r²SCAN+rVV10 predicts that CaCd3Br8 [R-3m] has a V/N of 30 Å^3/atom.

r²SCAN+rVV10 gives triclinic TcBaLi2Cl8 [No. 2] an electron mass 19° off the ab-plane normal of 28 m₀.

r²SCAN+U predicts that orthorhombic Ni2SeO3F2 [No. 62] has a shortest Se–O bond length of 1.71 Å, a shortest Ni–O bond length of 2.02 Å and a shortest Ni–F bond length of 2.03 Å.

r2SCAN predicts that tetragonal EuRb2P4O12 [No. 82] has an EFG Vzz (Rb) of -5.14 ×10²¹ V/m², an asymmetry parameter of the electric field gradient at Rb of 0.27, a Rb NQCC (absolute value) of 16.6 MHz, a position of the highest-frequency peak in the rubidium NQR spectrum of 8.40 MHz, an EFG Vzz (Eu) of -2.47 ×10²¹ V/m² and an asymmetry parameter of the electric field gradient at Eu of 0.00.